Task: estimate the rev-vdW-DF2 result for SiH2I coadsorbed with a pre-existing acetylacetonate adlayer (2.6 acac per nm²) on a Co/Si-terminated CoSi(100) slab (1.56 nm² cell, acac: acetylacetonate).
Answer: Si–I bond distance in the adsorbate 2.82 Å